DFT results

[LDA] Pca2₁ HfO₂ with 6.25% Si on the cation sites, (111) film with ε_xx = ε_yy = -2% in the film plane, one quasirandom Hf₃₀Si₂O₆₄ supercell, monodomain, index 1 for the long axis, index 3 for the polarization direction relative to fluorite (remark: not checked against measurements): elastic constant C11 = 402 GPa, elastic constant C22 = 412 GPa, elastic constant C33 = 403 GPa, elastic constant C23 = 153 GPa, elastic constant C13 = 141 GPa, elastic constant C12 = 174 GPa
[r2SCAN+rVV10] bare TiN(100), reaction [C5H7O2]* + Ru(PhEt)(Et-chd) → [C5H7O2]Ru(PhEt)* + Et-chd (Ru(PhEt)(Et-chd) = (1-ethyl-1,4-cyclohexadiene)(ethylbenzene)ruthenium) at a full inhibitor layer of acetylacetone (enol) (bound by Hacac → C5H7O2* + ½ H2; 3.4 per nm²), less one molecule per cell,, 1.78 nm² cell (remark: not checked against measurements; a higher saddle may lie on the way; from a constrained structure, not a true saddle; its electronic state is in doubt): activation barrier (from the adsorbed state) = 2.31 eV
[ωB97M-V/C-PCM//B3LYP-D4] the aqueous cleavage of the Si-N bond of SiH-NH at a corner of the cage Si4(NH)6, whose other corners bear H (a cluster model of silicon nitride) by water, 3 further explicit waters, in pure water, associative path (remark: this method missed its lab check): Gibbs energy of the reactant complex relative to the separated reactants (25 °C) = 23.4 kJ/mol, Gibbs energy of the first transition state relative to the separated reactants (Si-O forms and H transfer, 25 °C) = 85.0 kJ/mol, Gibbs energy of the intermediate relative to the separated reactants (adduct, 25 °C) = 48.2 kJ/mol, Gibbs energy of the second transition state relative to the separated reactants (Si-N breaks, 25 °C) = 48.1 kJ/mol, Gibbs energy of the product complex relative to the separated reactants (25 °C) = -90.3 kJ/mol
[LAK with a full core hole on r2SCAN geometries] amorphous multicomponent oxide with In, Ga and Zn cations in a mole ratio of 1:3:6, O atom (of those within 4 Å) whose 1s level changes most at an O vacancy (charge 0) (remark: such values missed their lab check; a learned potential made the glass; some sites may ionize in a larger cell; some sites include a lasting rearrangement of the glass): centroid of the O K-edge absorption (over 528 to 548 eV, with 1 eV broadening, calibrated to ZnO's measured peak, mean over 17 sites) = 538.56 eV, centroid of the O K-edge absorption (over 528 to 548 eV, with 1 eV broadening, calibrated to ZnO's measured peak, lowest of 17 sites) = 538.31 eV, centroid of the O K-edge absorption (over 528 to 548 eV, with 1 eV broadening, calibrated to ZnO's measured peak, highest of 17 sites) = 539.03 eV, scatter (1σ) of the centroid of the O K-edge absorption (over 17 sites) = 0.19 eV, centroid of the O K-edge absorption (over 528 to 548 eV, with 1 eV broadening, calibrated to ZnO's measured peak, mean over the 3 sites where it's bonded to 2 Ga and 1 Zn) = 538.63 eV, centroid of the O K-edge absorption (over 528 to 548 eV, with 1 eV broadening, calibrated to ZnO's measured peak, mean over the 6 sites where it's bonded to 1 Ga and 3 Zn) = 538.64 eV
[r2SCAN] amorphous In-Ga-Zn oxide (In:Ga:Zn = 5:1:3), 96 O atoms, defect-free, quenched sample 3 (remark: not checked against measurements; a learned potential made the glass): standard deviation over atoms of the initial-state O 1s shift = 0.29 eV, lowest initial-state O 1s binding-energy shift (relative to their mean) = -0.91 eV, highest initial-state O 1s binding-energy shift (relative to their mean) = 0.79 eV
[HSE06 ΔSCF on r2SCAN+rVV10 geometries] OH-terminated α-cristobalite SiO₂(101) bearing 4.9 single Si–OH groups per square nanometer, Hf atom (in C8H22HfN3; bonded to 3 N, and to 2 O of the surface) of the adsorbed product of the step O-Hf(NEt2)3* + NH3 → O-Hf(NH2)(NEt2)2* + HNEt2 (earlier: Hf(NEt2)4 binds at O-H and loses NEt2 as HNEt2), 0.61 nm⁻² coverage (remark: not checked against measurements; the product may have lower forms; less sure for a transition metal in a compound): core-level Hf 4f7/2 binding-energy shift (relative to Hf bonded to 4 N in gaseous Hf(NEt2)4) = 0.94 eV
[r2SCAN-D4//PBE0-D3(BJ)] gas-phase reaction SiMe3(OMe) + H2O → SiMe3(OH) + MeOH (remark: not checked against measurements; the barrier from the reactants' complex may be much higher): activation enthalpy at 298 K (one step, from separated reactants) = 112.6 kJ/mol
[r2SCAN] hydrogen interstitial (H_i) in low-density amorphous InGaZnO₄, density 5.24 g/cc, OH species in charge state -1, O–Ga bond length 1.85 Å, O–In bond length 2.18 Å, nonbonded H···O 1.68 Å to the next O (remark: a learned potential made the glass; this method's wavenumbers just missed their lab check): harmonic O-H stretch wavenumber = 3166 cm-1, O-H bond length = 0.992 Å, Bader charge of H = 0.64 e